With DFT (r2SCAN), we obtain for Yb2AmTaO6 (P21/c) a magnetisation of 0.51 T and a spin polarisation at Fermi level of 100 %.

Calculations on IrCo14Fe (Amm2, no. 38) with DFT (r2SCAN) yield a magnetisation of 1.88 T and a spin polarisation at Fermi level of -58 %.

With DFT (r2SCAN), we obtain for Ga2ZnCo2 (P4/mbm, no. 127) a magnetisation of 0.32 T and a spin polarisation at Fermi level of -4 %.

Calculations on PaCrMgO6 (C2, no. 5) with DFT (r2SCAN) yield a magnetisation of 0.11 T.

With DFT (r2SCAN), we obtain for Sc3MgO (Cm) a magnetisation of 0.11 T and a spin polarisation at Fermi level of 15 %.

Calculations on Sn2CeNaCl8 (P-1, no. 2) with r2SCAN+U yield a magnetisation of 0.032 T.

Calculations on Ni3Mn (R-3m, no. 166) with DFT (r2SCAN) yield a magnetisation of 1.44 T and a spin polarisation at Fermi level of -58 %. As measured, Ni3Mn (Cu3Au type, ordered, Pm-3m) has a saturation magnetisation of 1.11 T (annealed near 400 C, low temperature, approximate).

With DFT (r2SCAN), we obtain for PdSrLiF6 (C2, no. 5) a magnetisation of 0.092 T.

With r2SCAN+U+rVV10, we obtain for RbGeVBr6 (P312, no. 149) a magnetisation of 0.076 T.

With DFT (r2SCAN), we obtain for CoMn2Si (Pmmm, no. 47) a magnetisation of 0.53 T and a spin polarisation at Fermi level of 48 %.

Calculations on GaBa2Si (Amm2, no. 38) with DFT (r2SCAN) yield a magnetisation of 0.051 T and a spin polarisation at Fermi level of -23 %.

Calculations on Ca2Sc2Bi2S (I4/mmm) with r2SCAN+rVV10 yield a magnetisation of 0.067 T and a spin polarisation at Fermi level of 36 %.